Calculated properties

crystal, symmetry, case, theory, remark, "equilibrium activation energy Q for diffusion via Os vacancies in the Os-rich limit, measured from its lowest-energy site [eV]", "activation energy for Al-vacancy-mediated diffusion at equilibrium under Os-rich conditions, referenced to the most stable site [eV]", "activation energy for Os-vacancy-mediated diffusion at equilibrium under Al-rich conditions, referenced to the most stable site [eV]", "equilibrium activation energy Q for diffusion via Al vacancies in the Al-rich limit, measured from its lowest-energy site [eV]"
AlOs, Pm-3m, "Ag impurity, element-rich limits at μi = μi(pure element) or where a vacancy formation energy reaches zero, other compounds neglected", RPBE on r2SCAN geometries, the same calculation in r2SCAN missed its lab check; this route is in doubt, 3.89, 6.55, 3.16, 8.72